DFT results

compound	space group	system	functional	remark	result	measured
WO3	Pm-3m	+6.75% shear strain between [001] and [110]	HISS+SOC	without LO-TO splitting	top optical phonon 646 cm⁻¹	-
orthorhombic Al2InNiAu2Ti3	No. 38	-	PBEsol	-	lowest optical phonon at the zone centre (negative if imaginary) 68.67 cm⁻¹	-
cubic PbCa3O5	No. 215	-	PBEsol	-	hole mass (harmonic mean over directions) 1.640 m_e	-
tetragonal Cd2NiCo	No. 123	-	HSE06	-	volume 15 Å³ per atom	-
rhombohedral RhLaH6	No. 166	-	r²SCAN	-	elastic Debye temperature 447.3 K	-
Ti4IrAg	P4/mmm	at 8 GPa	r²SCAN	-	lowest optical phonon at the zone centre (negative if imaginary) 94.49 cm⁻¹	-
orthorhombic Cr3MnW2	No. 38	-	MACE-MPA-0 (machine-learned potential)	-	lowest optical phonon at the zone centre (negative if imaginary) 115.2 cm⁻¹	-
monoclinic Au2SrBa4S7O	No. 8	(100) biaxial strain, ε = +1.5%	r²SCAN	-	lowest optical phonon at the zone centre (negative if imaginary) 40.39 cm⁻¹	-
orthorhombic GaY3Se2	No. 71	(001) biaxial strain, ε = -2%	PET-OMAD-S (machine-learned potential)	without LO-TO splitting	top optical phonon 223 cm⁻¹	-
monoclinic Au2BaSb2	No. 11	-	TM	-	energy of formation -0.6 eV per atom	-
tetragonal PdSr2	No. 139	-	r²SCAN	-	resistivity at 300 K 20 μΩ cm	-
tetragonal NbTiSi	No. 107	-	r²SCAN	-	resistivity at 300 K 45 μΩ cm	-
tetragonal Al2CS	No. 122	-	DD-r2SCANH	-	calculated smallest direct gap 2.893 eV	-
monoclinic BiIn2SbSe4	No. 10	(001) biaxial strain, ε = -0.8%	r²SCAN	without LO-TO splitting	top optical phonon 138 cm⁻¹	-
rhombohedral ZnK2Cs2P2	No. 166	(11-20) biaxial strain, ε = +1.5%	HSEsol	-	calculated band gap 1.5 eV	-
hexagonal VP	No. 194	starting prototype: wurtzite	r²SCAN	-	density 4.162 g/cm³; mean distance to the nearest neighbour 2.319 Å; lattice constant a 4.016 Å; lattice constant c 4.680 Å; shortest distance from V to another atom 2.319 Å	density = 4.993 g/cm³ (X-ray), a = 3.18, c = 6.22 Å (NiAs type)